Simulation summary

Within r²SCAN on r²SCAN+rVV10 geometries, the reaction Si-Si + HCl → Si-Cl + H-Si of one molecule with one Si-Si bond in SiOₓ glass (x = 1.5, simulated as Si44O66) (at one 2.38 Å Si–Si bond selected for a low-lying TS, attacked centre linked to 3 O and 1 Si, leaving centre to 2 O and 2 Si with its back bonds at 108°, 108° and 115° to that bond) (remark: barely checked against measurements; the glass is a bond-switching model; other bonds change too; probably about 0.2 eV too low, to judge by coupled cluster on molecules; the highest of 2 saddles) is found to have an E(TS) − E(free molecule) − E(empty glass) of 1.02 eV and a ΔE‡ relative to the molecule's lowest minimum beside the bond of 1.16 eV.
Within r²SCAN on HSE06 geometries, C on Si's site next to Ga on Si's site in 4H-SiC (space group P63mc) (4H polytype, charge 0, spin 1/2, on the hexagonal site of Si and the quasi-cubic site of Si, about Cs symmetry, nucleus: C with 1 C at 1.68 Å and 3 Si at 1.93 Å, 2.59 Å from the atom with the most spin) (remark: in a test radical the isotropic part was over 25% off the all-electron value) is found to have an isotropic ¹³C hyperfine coupling constant of 25.3 MHz and a ¹³C anisotropic hyperfine parameter b (A∥ = a + 2b) of 5.21 MHz.
Within r2SCAN, polar orthorhombic (Pca21) HfO2 with La on 6.25% of the cation sites and V on 6.25% of the cation sites (zero stress, single Hf28La2V2O64 SQS, single domain, axis 1 ∥ long axis, axis 3 ∥ P (fluorite reference)) (remark: not checked against measurements; functionals disagree widely) is found to have a piezoelectric coefficient e33 of -0.82 C/m2.
An O atom (neighbours Zn at 1.90 Å (which has 4 O), Zn at 1.90 Å (4 O), Zn at 2.00 Å (4 O), Zn at 2.05 Å (4 O)) in amorphous oxide with a metal composition of In:Ga:Zn = 5:1:6 (quenched sample no. 6, free of defects, convolved with a 1 eV broadening function, energies calibrated on the observed peak of ZnO) was studied in r²SCAN with half a core hole (remark: not checked against measurements; a learned potential made the glass), where its O K-edge σ_abs at peak 1 of 4 equals 0.98 Mb, its O K-edge absorption cross section at the 2nd of 4 peaks equals 1.18 Mb, its O K-edge XANES peak cross-section (peak 3 of 4) equals 0.53 Mb and its absolute height of the 4th of 4 oxygen K-edge XAS peaks equals 0.56 Mb.
Within RPBE on rescaled rev-vdW-DF2 geometries, Pd in place of one Ti atom 5.1 Å below the Si/Ti-terminated TiSi(210) surface (axes b < c < a) (remark: the same calculation in rev-vdW-DF2 missed its lab check on pure metals) is found to have a substitution energy E_sub (Pd on the Ti site, elemental solid reference states) of 1.65 eV.
Within PBEsol, the band of the C-C stretch of CH bonded to two C and Ir (mixed with the scissor of CH2 bonded to two C; bend of CH bonded to two C and Ir; one mode per cell) at the reacting site after the step O-H* + Ir(MeCp)(chd) → O-Ir(chd)* + MeCpH (chd = 1,3-cyclohexadiene) on OH-terminated α-cristobalite SiO2(101) with 4.9 single Si-OH groups per nm² (supercell cross-section 1.6 nm²) (remark: not checked against measurements; the product may have lower forms; rough, from few k-points) is found to have an absolute IR intensity A per cell (E ∥ surface, both directions summed) of 17 km/mol.
Within r²SCAN on HSE06 geometries, Sr on Hf's site next to Sr on Hf's site in HfZrO4 (space group Pc) (polar orthorhombic phase, Hf and Zr in alternate (001) planes, charge -1, spin 1/2, about C1 symmetry, nucleus: Zr with 7 O at 2.02 to 2.29 Å, 3.99 Å from the atom with the most spin) (remark: this charge is never the stable one) is found to have a ⁹¹Zr nuclear quadrupole coupling constant (NQCC) of 22.9 MHz and a net spin within the atom's Voronoi cell of 0.010 electrons.
Within r²SCAN on HSE06 geometries, a Hf(La)-V(O) pair in hexagonal lanthanum oxide (charge -2, spin 3/2, on the O site with 4 La at a mean 2.39 Å, about C3v symmetry, nucleus: O with 4 La at 2.35 to 2.48 Å, 5.89 Å from the atom with the most spin) (remark: the ground state is unsure) is found to have an e²qQ/h for ¹⁷O of -0.66 MHz and a net spin within the atom's Voronoi cell of 0.006 electrons.
A Ga(As)-V(As) pair in ZB gallium arsenide (charge +2, spin 1/2, about Cs symmetry, nucleus: Ga with 3 As at 2.43 to 2.47 Å and 1 Ga at 2.46 Å, 2.46 Å from the atom with the most spin, mean of 2 alike) was studied in PBEsol on HSE06 geometries (remark: probably depends on the cell's size), where its net spin within the atom's Voronoi cell equals 0.098 electrons.
Within HSE06, a Hf(Al)-Zr(Al) pair in α-alumina (space group R-3c) (charge -1, spin 1/2, about C1 symmetry, nucleus: Zr with 6 O at 2.08 to 2.23 Å, part of the defect and with the most spin) is found to have a net spin within the atom's Voronoi cell of 0.381 electrons, a s-projected spin magnetization within the atom's PAW sphere of 0.027 electrons, an integrated p spin density inside the atomic PAW sphere of 0.002 electrons, an atomic d spin population ρd (PAW sphere) of 0.263 electrons and an atomic f spin population ρf (PAW sphere) of 0.002 electrons.
CH3CCHCCH adspecies on the Al termination of Ni2Al3(10-11) was studied in optB88-vdW//rev-vdW-DF2 (remark: the same calculation in rev-vdW-DF2 missed its lab check), where its formation energy with CH4(g) and H2(g) as reference states equals 4.44 eV.
The reaction MgCl2(CH3CN)* + 2 H* (on O) → Mg vacancy holding 2 H + MgCl2(CH3CN)(g) at a top Mg atom (originally bonded to 5 O) on clean MgO(100) slab (1.41 nm^2 surface supercell) was studied in RPBE//r²SCAN+rVV10 (remark: not checked against measurements; a state may be metastable), where its energy to desorb the etch product equals 1.10 eV.
Within r2SCAN, Be diffusion by exchange with a vacancy in titanium disilicide (space group Fddd) (Si-site substitutional–vacancy pair, vacancy also on the Si site, a shortest and c longest axis) (remark: not checked against measurements; activation energies built on it missed their lab check) is found to have a migration energy for three-dimensional diffusion of 0.73 eV and a maximum saddle-point energy of the dopant-moving jumps, with the lowest dopant–vacancy pair as zero of 0.73 eV.
Within r²SCAN+rVV10 on rev-vdW-DF2 geometries, an ordered monolayer of the alkyne C10H18 (R-C≡CH → RCC* + ½ H2, R = octyl) on clean rhodium (111) surface (areal density 4.6 nm⁻², 2-molecule supercell) (remark: this kind of calculation missed its lab check; such changes were mostly too negative) is found to have a work function change upon coating of -1.40 eV.
an extra Rh atom in organosilicate glass (SiCOH) with CH2 as a quarter of its bridges (charge 0, mean over cells' lowest sites) was studied in r²SCAN+rVV10 on r²SCAN geometries (remark: not checked against measurements; the glass is a bond-switching model), where its solution energy referenced to bulk Rh equals 3.37 eV and its E_sol vs. isolated Rh atom equals -2.42 eV.
Within LDA, wurtzite ZnS with Cd on 25% of the cation sites (stress-free, one quasi-random Zn36Cd12S48 cell, lowest unconstrained path found for polarization reversal in 48 formula units) (remark: not checked against measurements) is found to have an energy barrier to polarisation reversal, ΔEb of 83.6 meV per formula unit.
Within r²SCAN+rVV10, an S atom (bonded to 2 C, and to Hf of the surface) of intact adsorbed thiophene on HfO2(-111) (monoclinic, clean surface) (adsorption density 0.76 nm⁻²) is found to have a shortest S–C bond length of 1.72 Å, a distance from S to its farthest bonded C neighbor of 1.73 Å, a bond length between adsorbate S and surface Hf of 3.07 Å and a height h above the top non-H atom of the adsorbate-free slab of 1.6 Å.
an isolated gold adatom on the (111) surface of aluminum subjected to 1.5% tensile biaxial strain was studied in RPBE (remark: the same calculation in r2SCAN+rVV10 missed its lab check on metal adatoms), where its energy of adsorption from the free atom (negative for stable adsorption) equals -2.964 eV.
Within HSE06 ΔSCF on r²SCAN geometries, a Zn atom (neighbours O at 1.96, 2.07, 2.14 and 2.16 Å; H at 1.82 Å; nearest metal Zn at 2.96 Å; 1.82 Å from the defect) at two interstitial H from a split H2 (charge 0; as one H on metal and a hydroxyl; the metals nearest to either H are Zn at 1.8 Å, In at 2.0 Å, Zn at 2.5 Å, In at 2.6 Å and In at 2.6 Å) in a-InZnO (In:Zn = 2:1) (remark: not checked against measurements; a learned potential made the glass) is found to have a Zn 2p core-level shift (CLS) from the mean Zn binding energy in the pristine film of 0.10 eV.
Within ωB97X-D3(BJ), the silyl-transfer reaction ReF6 + Si2H6 → Re(SiH3)F5 + SiH3F in the gas phase is found to have a bond length r(Re–F) (reactant 1, reacting bond) of 1.82 Å, a BO_Mayer(Re–F) of the reacting bond in reactant 1 of 1.07, a Hirshfeld stockholder charge of the first reactant's rhenium atom of 0.92 e, a reacting Si–Si bond distance in reactant 2 of 2.33 Å, a Mayer bond order of the reacting Si–Si bond in the second reactant of 0.95 and a net atomic charge of the reacting Si in reactant 2 by Hirshfeld partitioning of 0.2 e.
Within r²SCAN+rVV10, the etch step COF2(g) → COF (on 1 O and 2 Sr) + F (on 3 Sr and 1 Ti), with the surface's Ti-O, Sr-O and Sr-O parted (COF2 breaking its C-F bond) on pristine SrO-terminated (001) facet of SrTiO3 in its tetragonal phase (1.21 nm^2 surface supercell) is found to have a ΔE_ZPE for the reaction, from isolated reactants to product of 0.03 eV.
the reaction Ru(PhEt)(chd)* + O* → Ru(chd)* + cyclo[C(CH2CH3)CH(O)CHCHCHCH]* on Ru(10-11) (PhEt: ethylbenzene, chd: 1,3-cyclohexadiene) was studied in harmonic transition-state theory on rev-vdW-DF2 (remark: this method missed its lab check on barriers; an adsorbed state has a lower form, perhaps behind a barrier; a lower path, on which other bonds change too, may exist; only an estimate, as no saddle converged), where its 200 °C forward rate constant per site at unit coverages, log10(k/s⁻¹) equals -2.8, its 300 °C forward rate constant per site at unit coverages, log10(k/s⁻¹) equals 0.1 and its 400 °C forward rate constant per site at unit coverages, log10(k/s⁻¹) equals 2.1.
An O atom (bonded to 1 In and 2 Ga; 2.88 Å from the defect) at an O vacancy (charge +2; the missing O was bonded to 1 In, 1 Ga and 1 Zn; nearest metals Zn at 1.7 Å, Ga at 1.9 Å, In at 2.3 Å, Ga at 3.5 Å and Ga at 3.8 Å) in amorphous In-Ga-Zn oxide (In:Ga:Zn = 2:3:1) was studied in r2SCAN (remark: such values missed their lab check; a learned potential made the glass), where its ¹⁷O quadrupole coupling constant (C_Q) equals 5.11 MHz and its quadrupolar asymmetry parameter ηQ equals 0.66.
a shorted capacitor of polar (Pca21) Hf0.5Zr0.5O2 (001) between Ta-ended TaN(111) electrodes (8 cation planes thick, ordered alloy, rock-salt TaN strained to fit the film, abrupt single-domain model, polarization counted from cubic fluorite, with 1/2 H added for each outermost cation at its top interface, polarized toward the top interface) was studied in PBEsol on r²SCAN+rVV10 geometries (remark: not checked against measurements; an electrode reconstructed; an electrode reconstructed in the reference capacitor; includes any change in the interface's reconstruction), where its energy change from the stoichiometric interface, relative to H2 at 0 K, uncorrected equals -1.08 eV per H added.
Within r2SCAN, an O atom (bonded to 2 In and 1 Ga; 3.75 Å from the defect) at an O vacancy (charge +2; the missing O was bonded to 3 In; nearest metals In at 2.0 Å, In at 2.3 Å, In at 2.4 Å, Ga at 3.1 Å and Ga at 3.4 Å) in amorphous In-Ga-Zn oxide (In:Ga:Zn = 3:2:1) (remark: such values missed their lab check; a learned potential made the glass) is found to have a ¹⁷O quadrupole coupling constant (C_Q) of 5.13 MHz and a quadrupolar asymmetry parameter ηQ of 0.40.
The band of the bend of OH bonded to Ga (one mode per cell) at the reacting site before the step O-H* + SiH3(NiPr2) → O-SiH3* + HNiPr2 on a-InGaZnO4 terminated by OH at an areal density of 6.9 nm⁻² (supercell cross-section 1.2 nm²) was studied in r²SCAN+rVV10 (remark: such values missed their lab check in r2SCAN+rVV10; one small patch, and a learned potential made the glass), where its harmonic frequency equals 985 cm⁻¹ and its harmonic band position after H → D exchange equals 731 cm⁻¹.
An O atom (bonded to 4 In; 2.79 Å from the defect) at an O vacancy holding one H (charge +1; as H on metal; the missing O was bonded to 2 In, 1 Ga and 1 Zn; nearest metals Zn at 2.0 Å, In at 2.2 Å, In at 2.3 Å, Ga at 2.5 Å and In at 3.3 Å) in amorphous In-Ga-Zn oxide (In:Ga:Zn = 1:2:1) was studied in HSE06 on r²SCAN geometries (remark: such values missed their lab check; a learned potential made the glass), where its ¹⁷O quadrupole coupling constant (C_Q) equals -1.72 MHz.
An O atom (neighbours Ga at 1.80 Å (which has 4 O), Ga at 1.85 Å (4 O), In at 2.39 Å (6 O)) in a-InGaO (In:Ga = 1:2) (quenched sample no. 6, free of defects, convolved with a 1 eV broadening function, energies calibrated on the observed peak of ZnO) was studied in r²SCAN with half a core hole (remark: not checked against measurements; a learned potential made the glass), where its O K-edge σ_abs at peak 1 of 4 equals 1.37 Mb, its O K-edge absorption cross section at the 2nd of 4 peaks equals 0.85 Mb, its O K-edge XANES peak cross-section (peak 3 of 4) equals 0.78 Mb and its absolute height of the 4th of 4 oxygen K-edge XAS peaks equals 0.40 Mb.
antipolar orthorhombic (Pbca) ZrO2 with Gd on 12.5% of the cation sites and compensating vacancies on 3.12% of the O sites (clamped to the polar phase's (001) plane at -2% biaxial strain, in its own lowest orientation, one quasi-random Zr28Gd4O62 cell) was studied in HSE06 on r²SCAN+rVV10 geometries (remark: not checked against measurements; 4f levels left out), where its computed bandgap energy (counting any defect levels) equals 5.2 eV.
One impact of a neutral 25 eV Xe atom on chlorine-terminated Si0.5Ge0.5 (100) in the 2×1 reconstruction with singly capped dimer atoms (polar angle 0°, aim 0.1 Å from highest Si, trajectory clearing Cl at 1.9 Å above the top by 0.64 Å and Si at the top by 0.10 Å, T_slab = 0 K) was studied in r²SCAN molecular dynamics (remark: not checked against measurements; one trajectory, not a mean), where its final kinetic energy of the scattered Xe atom equals 1.86 eV, its E_out/Ein for reflected Xe equals 7.4 %, its θf (scattered Xe, from normal) equals 10 deg and its scattering angle of reflected Xe relative to the incident direction equals 170 deg.
HfO2 + 12.5 at.% Al (cation basis), orthorhombic Pbca, antipolar, with 3.12% of O sites empty to balance the dopant charge (in-plane cell vectors of the polar phase's (111) plane scaled by +2% biaxial strain, own orientation of lowest energy, one special quasi-random Hf28Al4O62 cell) was studied in r²SCAN+rVV10, where its volume per cation site equals 33.07 Å^3 and its in-plane film stress, averaged over the two in-plane directions (tensile > 0) equals 6.0 GPa.
Within PBEsol on HSE06 geometries, an O vacancy (charge +2; 5.2 Å into the amorphous In3GaZn2O8 from the interface; nearest its centre are Zn at 1.7 Å, O at 1.8 Å and Zn at 2.1 Å) in a stack of Al2O3 on In3GaZn2O8 (both amorphous) (remark: atoms' shifts narrowly missed their lab check; one small model of the interface; includes a wider rearrangement of the stack) is found to have a defect-induced In 3d BE shift without final-state effects (one atom 2.6 Å from the defect center, higher signed value of the 2 site types there) of 0.75 eV, a change in initial-state O 1s binding energy caused by the defect at one atom 2.9 Å from its centre of 0.47 eV, a defect-induced O 1s XPS binding energy shift in the initial-state approximation for the one atom of the lower-valued of 2 types located 3.0 Å from the center of the defect of 0.31 eV, a defect-induced O 1s BE shift without final-state effects (one atom 3.0 Å from the defect center, higher signed value of the 2 site types there) of 0.73 eV, a change in initial-state Zn 2p binding energy caused by the defect at one atom 3.1 Å from its centre of 0.26 eV and a defect-induced O 1s XPS binding energy shift in the initial-state approximation for the one atom of the lower-valued of 2 types located 3.2 Å from the center of the defect of 0.20 eV.